Calculated properties

Ca2In2S5 [P-3m1], at 600 K / r²SCAN+rVV10 / median speed (heat carriers along the best direction): 1.8 km/s / median lifetime (heat carriers along the best direction): 7.5 ps
In2MoSbO8 [Cmmm], at 600 K / r²SCAN+U / median speed (heat carriers along the best direction): 3.2 km/s / median lifetime (heat carriers along the best direction): 4.7 ps
BaSi2O5 [Pnma], temperature: 600 K / r²SCAN / median speed (heat carriers along the best direction): 1.8 km/s / median lifetime (heat carriers along the best direction): 0.57 ps
MgB2O4 [C2/c], at 600 K / r²SCAN / median speed (heat carriers along the best direction): 4.3 km/s / median lifetime (heat carriers along the best direction): 1.7 ps
MgSnTeO6 [P-31c], temperature: 600 K / r²SCAN / median speed (heat carriers along the worst direction): 2.0 km/s / median lifetime (heat carriers along the worst direction): 4.8 ps
CdI2-type NiO2, temperature: 600 K / r²SCAN+U+rVV10 / median speed (heat carriers along the worst direction): 1.6 km/s / median lifetime (heat carriers along the worst direction): 14 ps
CaSc2S4 [Pnma], at 300 K / r²SCAN / median speed (heat carriers along the worst direction): 2.1 km/s / median lifetime (heat carriers along the worst direction): 5.8 ps
NaLiNb2O4 [P-3m1], temperature: 600 K / r²SCAN / median speed (heat carriers along the best direction): 3.4 km/s / median lifetime (heat carriers along the best direction): 2.0 ps
Ba2NiTe4O10Cl2 [P-1], temperature: 600 K / r²SCAN+U / median speed (heat carriers along the best direction): 1.6 km/s / median lifetime (heat carriers along the best direction): 3.2 ps
HfP2S6 [R3], temperature: 300 K / r²SCAN+rVV10 / median speed (heat carriers along the best direction): 2.1 km/s / median lifetime (heat carriers along the best direction): 24 ps
CuAsS2 [Pnma], temperature: 300 K / r²SCAN+rVV10 / median speed (heat carriers along the best direction): 1.7 km/s / median lifetime (heat carriers along the best direction): 12 ps
BaCr2S4 [Pmmn], temperature: 300 K / r²SCAN / median speed (heat carriers along the best direction): 2.3 km/s / median lifetime (heat carriers along the best direction): 8.9 ps
ordered ZrSe1.5S0.5 [Pmn2_1], temperature: 300 K / r²SCAN+rVV10 / median speed (heat carriers along the best direction): 2.5 km/s / median lifetime (heat carriers along the best direction): 14 ps
ZrGeSe3S [Cmc2_1], temperature: 300 K / r²SCAN+rVV10 / median speed (heat carriers along the best direction): 2.0 km/s / median lifetime (heat carriers along the best direction): 20 ps
GeSiS3 [P2_1/c], temperature: 300 K / r²SCAN+rVV10 / median speed (heat carriers along the best direction): 1.8 km/s / median lifetime (heat carriers along the best direction): 12 ps
CdI2-type HfS2, temperature: 600 K / r²SCAN+rVV10 / median speed (heat carriers along the best direction): 2.6 km/s / median lifetime (heat carriers along the best direction): 11 ps
AuAlTe [C2/m], temperature: 300 K / r²SCAN+rVV10 / median speed (heat carriers along the worst direction): 0.84 km/s / median lifetime (heat carriers along the worst direction): 27 ps
Hf2ZrN4 [Cmcm], temperature: 600 K / r²SCAN / median speed (heat carriers along the best direction): 2.8 km/s / median lifetime (heat carriers along the best direction): 2.2 ps
BaNi(PO4)2 [P-3], temperature: 600 K / r²SCAN+U / median speed (heat carriers along the best direction): 2.3 km/s / median lifetime (heat carriers along the best direction): 1.6 ps
YBiOS2 [P4/nmm], temperature: 600 K / r²SCAN+rVV10 / median speed (heat carriers along the worst direction): 2.1 km/s / median lifetime (heat carriers along the worst direction): 19 ps
W3MoS8 [P-6m2], at 300 K / r²SCAN+rVV10 / median speed (heat carriers along the worst direction): 1.4 km/s / median lifetime (heat carriers along the worst direction): 200 ps
MnCr2Se4 [C2/m], temperature: 600 K / r²SCAN / median speed (heat carriers along the worst direction): 1.5 km/s / median lifetime (heat carriers along the worst direction): 4.9 ps
ordered Mg0.5Hg0.5Se [Pmn2_1], temperature: 300 K / r²SCAN+rVV10 / median speed (heat carriers along the worst direction): 0.91 km/s / median lifetime (heat carriers along the worst direction): 6.9 ps
barium tetragermanate-type BaSi4O9 [P321], temperature: 300 K / r²SCAN / median speed (heat carriers along the worst direction): 2.1 km/s / median lifetime (heat carriers along the worst direction): 18 ps
PtS2 [R-3m], temperature: 600 K / r²SCAN+rVV10 / median speed (heat carriers along the best direction): 2.8 km/s / median lifetime (heat carriers along the best direction): 34 ps
SrBiO2Br [Cmcm], temperature: 300 K / r²SCAN / median speed (heat carriers along the best direction): 1.8 km/s / median lifetime (heat carriers along the best direction): 8.6 ps
ordered W0.25Mo0.75S2 [P-6m2], temperature: 600 K / r²SCAN+rVV10 / median speed (heat carriers along the worst direction): 1.6 km/s / median lifetime (heat carriers along the worst direction): 50 ps
NaP2 [C2/m], at 600 K / r²SCAN / median speed (heat carriers along the best direction): 2.7 km/s / median lifetime (heat carriers along the best direction): 0.88 ps
WTe2 [R3m], temperature: 600 K / r²SCAN+rVV10 / median speed (heat carriers along the worst direction): 0.95 km/s / median lifetime (heat carriers along the worst direction): 70 ps
HfAl4C4 [P-3m1], temperature: 600 K / r²SCAN / median speed (heat carriers along the best direction): 2.7 km/s / median lifetime (heat carriers along the best direction): 3.3 ps
InVO4 [Pnc2], temperature: 600 K / r²SCAN / median speed (heat carriers along the best direction): 2.7 km/s / median lifetime (heat carriers along the best direction): 2.9 ps